{"formula": "tetragonal GeTiO4", "sg": "P-421m", "xc": "DFT (PBEsol)", "enthalpy of formation [eV atom⁻¹]": -2.43}
{"formula": "rhombohedral Ca3AsPO8", "sg": "R3m", "case": "+3% axial strain along [11-20] at fixed cross-section", "xc": "DFT (PBE)", "effective mass of electrons [m_e]": 0.51}
{"formula": "hexagonal Sc2Fe3Si", "sg": "P63/mmc", "xc": "DFT (PBE)", "lattice parameter a [angstrom]": 4.986, "c-axis lattice parameter [angstrom]": 7.877, "expt.": "a = 4.962, c = 8.079 Å (Mg2Cu3Si type, X-ray diffraction)"}
{"formula": "trigonal LiAg2H6", "sg": "P321", "xc": "DFT (PBEsol)", "V/N [A^3/atom]": 8.9}